Simulation summary

trigonal Al2 Ge2 S5 (space group P3̄m1), nanosheet, 2-layer
functional: PBEsol
remark: doubtful
density of states within about 0.2 eV of the Fermi level: 0.036 states/eV per atom

Nb2AsP (space group Imm2)
functional: LDA
remark: doubtful
density of states within about 0.2 eV of the Fermi level: 0.186 states/eV per atom
mean Fermi velocity: 3.030 10⁵ m/s

Sc3CoC4 (space group Immm), (010) surface, 4.3 Å film
functional: PBE
density of states within about 0.2 eV of the Fermi level: 0.560 states/eV per atom

delafossite PtCoO₂, (112̄0) slab, film thickness 8.6 Å
functional: rev-vdW-DF2
density of states within about 0.2 eV of the Fermi level: 0.548 states/eV per atom

tetragonal Co1 Ru1 Ta2 (space group P4/mmm)
functional: PBE+rVV10L
remark: not the ground state
density of states within about 0.2 eV of the Fermi level: 0.990 states/eV per atom
spin polarisation near the Fermi level: -10.43 %
largest spin moment on one atom: 1.195 μB

C54 TiSi₂ (space group Fddd)
functional: revPBE
density of states within about 0.2 eV of the Fermi level: 0.361 states/eV per atom

L10 AuAg (space group P4/mmm), (110) surface, 10.3 Å film
functional: PBEsol
density of states within about 0.2 eV of the Fermi level: 0.277 states/eV per atom

monoclinic Ge1 Si1 Ti1 (space group P2/c), (001) slab, film thickness 12.0 Å
functional: PBE
density of states within about 0.2 eV of the Fermi level: 0.570 states/eV per atom

orthorhombic Al1 Cu3 (space group Pmmn), (100) slab, film thickness 4.2 Å
functional: r2SCAN
density of states within about 0.2 eV of the Fermi level: 0.400 states/eV per atom

orthorhombic Nb3 V1 (space group Pmma)
functional: r2SCAN
density of states within about 0.2 eV of the Fermi level: 1.349 states/eV per atom

tetragonal Au1 Na2 (space group I4/mcm), (101) slab, film thickness 8.7 Å
functional: PBEsol
remark: doubtful
density of states within about 0.2 eV of the Fermi level: 0.322 states/eV per atom

hexagonal Ca1 Hg1 Sb1 (space group P6̄2m), (101̄0) slab, film thickness 13.8 Å
functional: PBEsol
remark: doubtful
density of states within about 0.2 eV of the Fermi level: 0.276 states/eV per atom

rhombohedral ordered Ta₀.₅Nb₀.₅C (space group R3̄m), (101̄0) slab, film thickness 3.7 Å
functional: PBE
density of states within about 0.2 eV of the Fermi level: 0.488 states/eV per atom

monoclinic In1 Sn1 (space group C2/m), (010) slab, film thickness 11.8 Å
functional: r2SCAN
remark: doubtful
density of states within about 0.2 eV of the Fermi level: 0.435 states/eV per atom

C1 Fe3, (100) thin film, ca. 8 Å thick, outermost iron exchanged for osmium
functional: PBE
density of states within about 0.2 eV of the Fermi level: 0.959 states/eV per atom
spin polarisation near the Fermi level: -19.85 %
largest spin moment on one atom: 2.406 μB

rhombohedral Ga4 Li2 Pt1 Rh1 (space group R3̄m), (101̄0) slab, film thickness 3.8 Å
functional: PBE
density of states within about 0.2 eV of the Fermi level: 0.561 states/eV per atom